Calculated properties

We ran r2SCAN on In₂Au₂Sb (P3m1, No. 156) (at 1 GPa) and found that its volume is 24.2 Å³/atom.

When SnAg₂MgTe₃Se (Cm, No. 8) is calculated with PBEsol, the volume is 31.1 Å³/atom.

We ran MACE-MPA-0 (machine-learned potential) on CrNb₂Si₆ (C222, No. 21) and found that its volume is 13.9 Å³/atom.

When Hf4ZrSSe9 (P3m1) is calculated with vdW-DF3-opt1, the volume is 24.4 Å³/atom.